Computed values

compound	space group	case	theory	remark	result
aluminum nitride	-	Ir-for-Al substitution (IrAl), 1 in every 24 substituted	HSE06	doubtful: it includes the strain energy of another functional's geometry	substitutional energy 7.43 eV
Au4Zn	R-3m	(10-11) face, 10.0 Å slab	PET-OMat-S (machine-learned potential)	-	specific surface energy 0.72 J/m²
CaCoF4	I4_1/a	(001) face, 10.9 Å slab	LDA	-	electron affinity (EA) 4.99 eV
Y5Pd4In	P4/mmm	(101) face, 3.4 Å slab	PBEsol	-	calculated E_gap 0.00 eV
TiCoGe2	P4/nmm	(100) surface, 5.5 Å film	HSE06	-	calculated E_gap 0.00 eV
KRbSnI6	Pc	-	rSCAN	doubtful: it includes the strain energy of another functional's geometry	mixing enthalpy with respect to P21/c K2SnI6 and P21/c Rb2SnI6 1.654 meV atom⁻¹
CdHg2Te3	F222	(110) face, 6.0 Å slab	HSE06	-	electron affinity (EA) 4.09 eV
Ca2PtO4	Pbam	(100) surface, 14.3 Å film	r2SCAN+rVV10	-	IP 4.42 eV
VAl12	Im-3	(001) surface, 7.5 Å film	PET-OMat-S (machine-learned potential)	-	specific surface energy 1.14 J/m²
Sc5SeS5	P-1	(010) face, 10.9 Å slab	HSE06	doubtful: it includes the strain energy of another functional's geometry	specific surface energy 1.46 J/m²
Bi3Se3O	P63/m	H substituting for O, 1 in 4	HSE06	-	substitutional energy 3.34 eV
Ti2ZnSn	P4/mmm	Pb-for-Sn substitution (PbSn), 1 in every 8 substituted	PBEsol	-	substitutional energy 0.90 eV
rhombohedral BiAlO3	R3c	As substituting for Al, 1 in 8	PBEsol	-	median photon energy hν for optical transitions 5.987 eV
WCuAl	P3_112	(0001) face, 10.6 Å slab	EAM (force field)	-	specific surface energy 1.53 J/m²
Cu2CdGeS3Se	Cm	Bi-for-Cd substitution (BiCd), 1 in every 4 substituted	LDA	doubtful: it includes the strain energy of another functional's geometry	substitutional energy 2.02 eV
ilmenite nickel(II) titanate	-	(11-20) face, 5.0 Å slab	PBEsol	not the ground state	specific surface energy 1.37 J/m²
Ba3Cu2Si4	C2/m	-	LDA	-	near-Fermi-level density of states (DOS, window half-width ≈ 0.2 eV) 0.601 states/eV per atom
Zr5TiZn4	P4/mmm	-	PBEsol	-	V/N 18.2 Å³/atom
MgScPd4Ga2	P4/mmm	Co substituting for Pd, 1 in 16	r2SCAN	-	near-Fermi-level density of states (DOS, window half-width ≈ 0.4 eV) 0.434 states/eV per atom; spin polarization near the Fermi level -2.83 %; total magnetization of the cell 1.788 μB; largest on-site spin moment 1.684 μB
IrIn2	Fm-3m	-	r2SCAN	-	V/N 21.4 Å³/atom
Fe2Co	I4/mmm	Ni-for-Co substitution (NiCo), 1 in every 9 substituted	r2SCAN+rVV10	-	near-Fermi-level density of states (DOS, window half-width ≈ 0.4 eV) 0.459 states/eV per atom; spin polarization near the Fermi level -43.13 %; total magnetization of the cell 66.81 μB; largest on-site spin moment 2.974 μB
Co5Ag3	P1	Mg-for-Ag substitution (MgAg) (next to 6 Ag and 6 Co), 1 in every 12 substituted	optPBE-vdW	doubtful: it includes the strain energy of another functional's geometry	substitutional energy -1.08 eV
ordered Ge3.5Si2.5C	R3m	neutral Si vacancy (VSi) (next to 4 Ge), pure-element reservoirs, 42-atom supercell	SevenNet-l3i5 (machine-learned potential)	-	formation energy E_f 0.77 eV
As2O3	C2	-	r2SCAN+D3(BJ)	-	a-axis lattice constant 8.423 angstrom; lattice parameter b 4.480 angstrom; c 5.225 angstrom
Cu2ZnCdGa2S6	P1	-	HSE06	-	volumetric mass density 4.373 g/cc; average nearest-neighbor distance ⟨dNN⟩ 2.305 angstrom; a-axis lattice constant 6.664 angstrom; lattice parameter b 6.664 angstrom; c 6.686 angstrom; avg. distance from Cd to its 4 NNs 2.527 angstrom
YScGa	Pnma	-	PET-MAD-S 1.6 (machine-learned potential)	-	incompressibility 68 GPa
CaY2Te3	P-3m1	neutral Te antisite on the Ca site (TeCa), periodic cell with 24 atoms	HISS	-	near-Fermi-level density of states (DOS, window half-width ≈ 0.4 eV) 0.279 states/eV per atom
Sr3Sn2O7	Cmcm	C-for-O substitution (CO) (site 1 of 4), 1 in every 14 substituted	HISS	-	calculated maximum gap around the Fermi energy 3.159 eV; calculated energy of the lowest unoccupied state relative to the highest occupied state 3.159 eV; total magnetization of the cell 2 μB; largest on-site spin moment 1.270 μB
Cs6AlSb3	P2_1/m	-	SCAN0	-	calculated maximum gap around the Fermi energy 1.883 eV; calculated energy of the lowest unoccupied state relative to the highest occupied state 1.883 eV
LaHg2	P6/mmm	(11-20) face, 7.5 Å slab	PBEsol	-	specific surface energy 1.00 J/m²
Ca3Pd2Au	Cmmm	(010) face, 14.8 Å slab	r2SCAN+SOC	doubtful	near-Fermi-level density of states (DOS, window half-width ≈ 0.2 eV) 0.369 states/eV per atom
TaRu	Cmmm	-	PBEsol	-	formation enthalpy -0.31 eV/atom